DFT results

Task: estimate the harmonic transition-state theory on RPBE//rev-vdW-DF2 result for the surface reaction HF* + O* → OH* + F* on the Rh(211) surface.
Answer: log10 of the reverse rate constant in s⁻¹ at 300 °C, per site at unit coverages 6.8

Q: What does harmonic transition-state theory on RPBE//rev-vdW-DF2 give for the ScSi(010) surface reaction cyclo[CH(SiH)CHCHCHCH](ad) → cyclo[CH(Si)CHCHCHCH](ad) + H(ad) (Sc/Si-terminated, axis convention c < a < b)?
A: The log10 of the reverse rate constant in s⁻¹ at 300 °C, per site at unit coverages is 7.7.

Task: estimate the harmonic transition-state theory on optB88-vdW//rev-vdW-DF2 result for the reaction AlH(CH3)2Cl* + Cu* → Al(CH3)2Cl* + CuH* on Al-terminated θ-CuAl2(001) (remark: the same calculation in rev-vdW-DF2 missed its lab check on barriers).
Answer: log10 of the reverse rate constant in s⁻¹ at 300 °C, per site at unit coverages 9.1

Q: What does harmonic transition-state theory on optB88-vdW//rev-vdW-DF2 give for the reaction Ru(dmbd)(CO)3* + O* → Ru(CH3C(CH)C(CH2)CH3)(CO)3* + OH* on Ru(0001) (dmbd: 2,3-dimethylbutadiene) (remark: the same calculation in rev-vdW-DF2 missed its lab check on barriers)?
A: The log10 of the reverse rate constant in s⁻¹ at 300 °C, per site at unit coverages is -0.6.

Task: estimate the harmonic transition-state theory on r²SCAN+rVV10//rev-vdW-DF2 result for the surface reaction Al(C<sub>2</sub>H<sub>5</sub>)<sub>3</sub>* + CoCl<sub>2</sub>* ⟶ Al(C<sub>2</sub>H<sub>5</sub>)<sub>3</sub>Cl* + CoCl* on the Al/Co-terminated CoAl(110) slab (remark: the same calculation in rev-vdW-DF2 missed its lab check on barriers; the energy of spin polarization is rev-vdW-DF2's; the program warned about an electronic state; may be too high, as its change with spin is borrowed; only an estimate, as no saddle converged; the slab's lower magnetic state isn't used).
Answer: log10 of the reverse rate constant in s⁻¹ at 300 °C, per site at unit coverages 11.2

Q: What does harmonic transition-state theory on RPBE//rev-vdW-DF2 give for the bond scission of adsorbed SiH(CH<sub>3</sub>)<sub>2</sub> that gives Si(CH<sub>3</sub>)<sub>2</sub>* and H* on nickel (111)?
A: The log10 of the reverse rate constant in s⁻¹ at 300 °C, per site at unit coverages is 11.3.

Q: What does harmonic transition-state theory on r²SCAN+rVV10//rev-vdW-DF2 give for the Langmuir–Hinshelwood reaction NH<sub>3</sub>* + O* → NH<sub>2</sub>* + OH* on the Si termination of PtSi(011) (axis convention b < a < c) (remark: the same calculation in rev-vdW-DF2 missed its lab check on barriers; no saddle, as the path falls straight to the products)?
A: The log10 of the reverse rate constant in s⁻¹ at 300 °C, per site at unit coverages is 1.5.

Q: What does harmonic transition-state theory on r²SCAN+rVV10//rev-vdW-DF2 give for the reaction Mo(C2H5)I3* → MoI3* + C2H5* on Mo(110) (remark: the same calculation in rev-vdW-DF2 missed its lab check on barriers; a bond is so stretched that an adsorbate may be little more than its pieces; the barrier may be too low, as DFT didn't follow the whole path)?
A: The log10 of the reverse rate constant in s⁻¹ at 300 °C, per site at unit coverages is 5.5.

Task: estimate the harmonic transition-state theory on optB88-vdW//rev-vdW-DF2 result for the reaction Al(CH3)Cl* → Al(CH3)* + Cl* on W(110) (remark: the same calculation in rev-vdW-DF2 missed its lab check on barriers).
Answer: log10 of the reverse rate constant in s⁻¹ at 300 °C, per site at unit coverages 9.3

Task: estimate the harmonic transition-state theory on optB88-vdW//rev-vdW-DF2 result for the reaction Mo((CH3)3CN)(N(CH3)2)* → Mo(N(CH3)2)* + (CH3)3CN* on Si-terminated Mo5Si3(110) (remark: the same calculation in rev-vdW-DF2 missed its lab check on barriers; no saddle was found on the path).
Answer: log10 of the reverse rate constant in s⁻¹ at 300 °C, per site at unit coverages 9.7

Task: estimate the harmonic transition-state theory on RPBE//rev-vdW-DF2 result for CHCHCHCHCHC* → CHCHCCHCHC* + H* on C49 TiSi<sub>2</sub>(021) (Si-terminated, a < c < b setting) (remark: the surface itself rearranges; the barrier may be far too high, as the path may not begin at the reactant's lowest pose).
Answer: log10 of the reverse rate constant in s⁻¹ at 300 °C, per site at unit coverages 4.3

Q: What does harmonic transition-state theory on rev-vdW-DF2 give for the reaction SiBrI3* → SiBrI2* + I* on Si-terminated TiSi(210) (axes b < c < a) (remark: this method missed its lab check on barriers; it probably has a faster way to split; further bonds break past the saddle)?
A: The log10 of the reverse rate constant in s⁻¹ at 300 °C, per site at unit coverages is 3.8 and the log10 of the reactive sticking probability at 300 °C is 0.0.

Q: What does harmonic transition-state theory on RPBE//rev-vdW-DF2 give for the bond scission of adsorbed SiBr<sub>3</sub>N(CH<sub>3</sub>)<sub>2</sub> that gives N(CH<sub>3</sub>)<sub>2</sub>* and SiBr<sub>3</sub>* on the Si-terminated (10-12) surface of NbSi<sub>2</sub>?
A: The log10 of the reverse rate constant in s⁻¹ at 300 °C, per site at unit coverages is -6.5 and the log10 of the reactive sticking probability at 300 °C is -22.3.

Q: What does harmonic transition-state theory on RPBE//rev-vdW-DF2 give for the fragmentation of Ru(CH3CH(CH2)CH3)Cl3 into RuCl3 and CH3CH(CH2)CH3 (all adsorbed) on the aluminum-terminated (100) facet of RuAl (remark: a bond is so stretched that an adsorbate may be little more than its pieces)?
A: The log10 of the reverse rate constant in s⁻¹ at 300 °C, per site at unit coverages is 0.5.

Task: estimate the harmonic transition-state theory on rev-vdW-DF2 result for the reaction Mo((CH3)3CN)(NH2)* → Mo((CH3)3CNH)(NH)* on Mo/N-terminated β-Mo2N(001) (remark: this method missed its lab check on barriers; a much lower path may exist).
Answer: common logarithm of the rate constant of the back reaction in s⁻¹ at 300 °C -5.0

Q: What does harmonic transition-state theory on RPBE//rev-vdW-DF2 give for splitting of chemisorbed SiI<sub>3</sub>OH into adsorbed SiI<sub>2</sub>OH and an iodine adatom on Si-terminated WSi<sub>2</sub>(112) with the tetragonal structure?
A: The log10 of the reverse rate constant in s⁻¹ at 300 °C, per site at unit coverages is -0.6 and the log10 of the reactive sticking probability at 300 °C is -8.2.

Task: estimate the harmonic transition-state theory on RPBE//rev-vdW-DF2 result for the reaction cyclo[CH2CH2CH2CH2CH2]* → cyclo[CH2CH2CH2CH2CH]* + H* on Si-terminated ZrSi2(021) (axes c < a < b) (remark: the barrier may be too low, as DFT didn't follow the whole path).
Answer: log10 of the reverse rate constant in s⁻¹ at 300 °C, per site at unit coverages -3.4 and log10 of the reactive sticking probability at 300 °C -18.4

Q: What does harmonic transition-state theory on rev-vdW-DF2 give for the reaction IrCl3* → IrCl2* + Cl* on Ir(111) (remark: this method missed its lab check on barriers; a bond is so stretched that an adsorbate may be little more than its pieces; it probably has a faster way to split)?
A: The log10 of the reverse rate constant in s⁻¹ at 300 °C, per site at unit coverages is 6.6.

Task: estimate the harmonic transition-state theory on rev-vdW-DF2 result for the reaction Ti(CH3C(CH2)CH3)Br3* → TiBr3* + CH3C(CH2)CH3* on Al-terminated Al3Ti(110) (remark: this method missed its lab check on barriers; the program warned about an electronic state).
Answer: log10 of the reverse rate constant in s⁻¹ at 300 °C, per site at unit coverages 7.2

Task: estimate the harmonic transition-state theory on RPBE//rev-vdW-DF2 result for cyclo[C(CH)CCCHCH]* → CHC(C)CHCHC* on Si-terminated NiSi<sub>2</sub>(111) (remark: the surface itself rearranges; the saddle has no imaginary mode on a rigid slab).
Answer: common logarithm of the rate constant of the back reaction in s⁻¹ at 300 °C 3.4

Q: What does harmonic transition-state theory on optB88-vdW//rev-vdW-DF2 give for the reaction Co(tmeda)Cl2* → Co(CH3N(CH3)CH2CHN(CH3)CH3)Cl2* + H* on Si-terminated CoSi2(111) (tmeda: tetramethylethylenediamine) (remark: the same calculation in rev-vdW-DF2 missed its lab check on barriers; a bond is so stretched that an adsorbate may be little more than its pieces; the path may rise further; the barrier may be too low, as DFT didn't follow the whole path; only an estimate, as no saddle converged)?
A: The log10 of the reverse rate constant in s⁻¹ at 300 °C, per site at unit coverages is -4.9.

Task: estimate the harmonic transition-state theory on optB88-vdW//rev-vdW-DF2 result for *CH<sub>3</sub>CH(CH<sub>3</sub>)NC(CH<sub>2</sub>)NC(CH<sub>3</sub>)CH<sub>3</sub> → *CH<sub>3</sub>CH(CH<sub>2</sub>)NC(CH<sub>2</sub>)NC(CH<sub>3</sub>)CH<sub>3</sub> + *H on the Ni/Si-terminated NiSi(111) facet (remark: the same calculation in rev-vdW-DF2 missed its lab check on barriers; the surface itself rearranges).
Answer: log10 of the reverse rate constant in s⁻¹ at 300 °C, per site at unit coverages -9.7

Q: What does harmonic transition-state theory on optB88-vdW//rev-vdW-DF2 give for cleavage of oxygen from surface-bound CH<sub>3</sub>O, with CH<sub>3</sub> and O both staying adsorbed, on TaSi<sub>2</sub>(10-12) terminated by silicon (remark: the same calculation in rev-vdW-DF2 missed its lab check on barriers; the surface itself rearranges; a structure isn't fully relaxed)?
A: The log10 of the reverse rate constant in s⁻¹ at 300 °C, per site at unit coverages is -7.6.

Q: What does harmonic transition-state theory on RPBE//rev-vdW-DF2 give for the elementary step Ni(PF<sub>3</sub>)<sub>3</sub>* → Ni(PF<sub>3</sub>)<sub>2</sub>* + PF<sub>3</sub>* on Ni-terminated δ-phase Ni<sub>2</sub>Si(100) (b < a < c setting) (remark: a reactant or product has no intact minimum)?
A: The log10 of the reverse rate constant in s⁻¹ at 300 °C, per site at unit coverages is 5.5.

Q: What does harmonic transition-state theory on RPBE//rev-vdW-DF2 give for the reaction cyclo[CH(SiI2)CHCHCHCH]* → cyclo[CH(SiI)CHCHCHCH]* + I* on Co/Si-terminated CoSi(100)?
A: The log10 of the reverse rate constant in s⁻¹ at 300 °C, per site at unit coverages is 8.3.

Task: estimate the harmonic transition-state theory on rev-vdW-DF2 result for the surface reaction CH<sub>4</sub>* → CH<sub>3</sub>* + H* on the Al-terminated γ-TiAl(110) surface (remark: this method missed its lab check on barriers; a lower minimum than the products' lies just after the saddle).
Answer: log10 of the reverse rate constant in s⁻¹ at 300 °C, per site at unit coverages 0.6

Task: estimate the harmonic transition-state theory on RPBE//rev-vdW-DF2 result for the reaction BC* → B* + C* on Si-terminated tetragonal MoSi2(112) (remark: the surface itself rearranges; an adsorbed atom has sunk below the surface; the saddle has no imaginary mode on a rigid slab).
Answer: log10 of the reverse rate constant in s⁻¹ at 300 °C, per site at unit coverages 4.1